We ran r²SCAN on SrMg₂MoN₄ in Pmn2₁, No. 31 and found that its per-atom electron population of the occupied Mo(4d) states is 3.8, its band center ε_4d − E_VBM of occupied Mo states is -3.32 eV, its per-atom electron population of the occupied N(2p) states is 4.5 and its band center ε_2p − E_VBM of occupied N states is -1.79 eV.
We ran r²SCAN on BaAg₂Sn₂ in I4/mmm, No. 139 and found that its per-atom electron population of the occupied Ba(5p) states is 6.0, its band center ε_5p − EF of occupied Ba states is -13.73 eV, its per-atom electron population of the occupied Ag(4d) states is 9.8, its band center ε_4d − EF of occupied Ag states is -4.94 eV, its per-atom electron population of the occupied Sn(5s) states is 1.7 and its band center ε_5s − EF of occupied Sn states is -7.00 eV.
We ran r²SCAN on Y₂Au₆Al in P3̄m1, No. 164 and found that its per-atom electron population of the occupied Y(4d) states is 2.0, its band center ε_4d − EF of occupied Y states is -3.16 eV, its per-atom electron population of the occupied Au(5d) states is 9.7, its band center ε_5d − EF of occupied Au states is -4.99 eV, its per-atom electron population of the occupied Al(3p) states is 2.6 and its band center ε_3p − EF of occupied Al states is -3.85 eV.
When Mg₉Cu₂Al₃Si₇ in P6̄, No. 174 is calculated with r²SCAN, the per-atom electron population of the occupied Cu(3d) states is 9.8, the band center ε_3d − EF of occupied Cu states is -4.05 eV, the per-atom electron population of the occupied Al(3p) states is 2.4, the band center ε_3p − EF of occupied Al states is -4.66 eV, the per-atom electron population of the occupied Si(3p) states is 3.9 and the band center ε_3p − EF of occupied Si states is -2.93 eV.
When Co₂P₃O₁₀ in P1̄, No. 2 is calculated with r2SCAN+U, the per-atom electron population of the occupied Co(3d) states is 7.0, the band center ε_3d − E_VBM of occupied Co states is -3.91 eV, the per-atom electron population of the occupied P(3p) states is 1.1, the band center ε_3p − E_VBM of occupied P states is -6.52 eV, the per-atom electron population of the occupied O(2p) states is 5.0 and the band center ε_2p − E_VBM of occupied O states is -4.07 eV.
When Sr₃Ca₂Sb₃ in P6₃/mcm, No. 193 is calculated with r2SCAN+rVV10, the per-atom electron population of the occupied Sb(5s) states is 1.8, the band center ε_5s − EF of occupied Sb states is -9.32 eV, the per-atom electron population of the occupied Sb(5p) states is 4.9 and the band center ε_5p − EF of occupied Sb states is -2.46 eV.
When Y2Pt3 in C2/m is calculated with r²SCAN, the per-atom electron population of the occupied Y(4d) states is 2.0, the band center ε_4d − EF of occupied Y states is -2.96 eV, the per-atom electron population of the occupied Pt(5d) states is 9.0 and the band center ε_5d − EF of occupied Pt states is -3.33 eV.
We ran r2SCAN+U on NiAu₂GaO₄ in P3̄m1, No. 164 and found that its per-atom electron population of the occupied Ni(3d) states is 8.1, its band center ε_3d − EF of occupied Ni states is -3.23 eV, its per-atom electron population of the occupied Au(5d) states is 9.4, its band center ε_5d − EF of occupied Au states is -3.81 eV, its per-atom electron population of the occupied Ga(4s) states is 0.5 and its band center ε_4s − EF of occupied Ga states is -7.85 eV.
We ran r²SCAN on K₂Ru(NO)(NO₂)₂Cl₃ in P2₁/m, No. 11 and found that its per-atom electron population of the occupied K(3p) states is 6.0, its band center ε_3p − E_VBM of occupied K states is -11.49 eV, its per-atom electron population of the occupied Ru(4d) states is 6.3, its band center ε_4d − E_VBM of occupied Ru states is -2.31 eV, its per-atom electron population of the occupied N(2p) states is 2.6 and its band center ε_2p − E_VBM of occupied N states is -7.42 eV.
When SrCa₅Sb₄ in C2/m, No. 12 is calculated with r2SCAN+rVV10, the per-atom electron population of the occupied Sb(5s) states is 1.8, the band center ε_5s − E_VBM of occupied Sb states is -8.94 eV, the per-atom electron population of the occupied Sb(5p) states is 5.0 and the band center ε_5p − E_VBM of occupied Sb states is -2.06 eV.
When Ca3Ag in Pnma is calculated with r²SCAN, the per-atom electron population of the occupied Ag(4d) states is 9.9 and the band center ε_4d − EF of occupied Ag states is -5.14 eV.
When Mg₃PdAu₂ in P4/mmm, No. 123 is calculated with r²SCAN, the per-atom electron population of the occupied Pd(4d) states is 9.7, the band center ε_4d − EF of occupied Pd states is -3.11 eV, the per-atom electron population of the occupied Au(5d) states is 9.8 and the band center ε_5d − EF of occupied Au states is -5.07 eV.
We ran r²SCAN on Ag₃(AsF₆)Cl₂ in C2/m, No. 12 and found that its per-atom electron population of the occupied Cl(3p) states is 5.5, its band center ε_3p − E_VBM of occupied Cl states is -2.97 eV, its per-atom electron population of the occupied F(2p) states is 5.6 and its band center ε_2p − E_VBM of occupied F states is -5.16 eV.
When La₂Ru₅Si₄ in Fmmm, No. 69 is calculated with r²SCAN, the per-atom electron population of the occupied La(5d) states is 2.0, the band center ε_5d − EF of occupied La states is -2.50 eV, the per-atom electron population of the occupied La(4f) states is 0.2, the band center ε_4f − EF of occupied La states is -1.69 eV, the per-atom electron population of the occupied Ru(4d) states is 7.5 and the band center ε_4d − EF of occupied Ru states is -2.53 eV.
We ran r²SCAN on Na5Tb4Si4O16F in I-4 and found that its per-atom electron population of the occupied Tb(5d) states is 1.2, its band center ε_5d − E_VBM of occupied Tb states is -2.72 eV, its per-atom electron population of the occupied Si(3p) states is 0.9, its band center ε_3p − E_VBM of occupied Si states is -3.54 eV, its per-atom electron population of the occupied O(2p) states is 5.1 and its band center ε_2p − E_VBM of occupied O states is -1.94 eV.
We ran r²SCAN on YCuAgSi2 in I-4m2 and found that its per-atom electron population of the occupied Si(3p) states is 3.3 and its band center ε_3p − EF of occupied Si states is -3.71 eV.
When La₂PdO₂ in I4/mmm, No. 139 is calculated with r²SCAN, the per-atom electron population of the occupied O(2p) states is 4.6 and the band center ε_2p − E_VBM of occupied O states is -4.13 eV.
When Zr5CuAl2 in Pbam is calculated with r²SCAN, the per-atom electron population of the occupied Zr(4d) states is 3.1, the band center ε_4d − EF of occupied Zr states is -1.54 eV, the per-atom electron population of the occupied Cu(3d) states is 9.7, the band center ε_3d − EF of occupied Cu states is -3.11 eV, the per-atom electron population of the occupied Al(3p) states is 2.4 and the band center ε_3p − EF of occupied Al states is -2.16 eV.
We ran r²SCAN on LaNi₁₂B₆ in Cmc2₁, No. 36 and found that its per-atom electron population of the occupied B(2p) states is 2.7 and its band center ε_2p − EF of occupied B states is -4.52 eV.
We ran r²SCAN on ScZr₇ in Fm3̄m, No. 225 and found that its per-atom electron population of the occupied Sc(3d) states is 1.8, its band center ε_3d − EF of occupied Sc states is -1.21 eV, its per-atom electron population of the occupied Zr(4d) states is 3.1 and its band center ε_4d − EF of occupied Zr states is -1.34 eV.
We ran r2SCAN+U on Cu2ZnIrO6 in P1 and found that its per-atom electron population of the occupied Cu(3d) states is 9.2, its band center ε_3d − E_VBM of occupied Cu states is -3.63 eV, its per-atom electron population of the occupied Zn(3d) states is 9.9, its band center ε_3d − E_VBM of occupied Zn states is -5.13 eV, its per-atom electron population of the occupied Ir(5d) states is 6.1 and its band center ε_5d − E_VBM of occupied Ir states is -4.89 eV.
When C₁₅H₁₈NOP in P2₁, No. 4 is calculated with r2SCAN+rVV10, the per-atom electron population of the occupied C(2p) states is 2.9, the band center ε_2p − E_VBM of occupied C states is -5.24 eV, the per-atom electron population of the occupied H(1s) states is 0.7, the band center ε_1s − E_VBM of occupied H states is -5.98 eV, the per-atom electron population of the occupied P(3p) states is 3.2 and the band center ε_3p − E_VBM of occupied P states is -3.30 eV.
When YRuPtSi2 in I-4m2 is calculated with r²SCAN, the per-atom electron population of the occupied Si(3p) states is 2.8 and the band center ε_3p − EF of occupied Si states is -4.33 eV.
When YScCu₂Sn₂ in P3m1, No. 156 is calculated with r²SCAN, the per-atom electron population of the occupied Sn(5s) states is 1.4, the band center ε_5s − EF of occupied Sn states is -8.12 eV, the per-atom electron population of the occupied Sn(5p) states is 3.4 and the band center ε_5p − EF of occupied Sn states is -2.85 eV.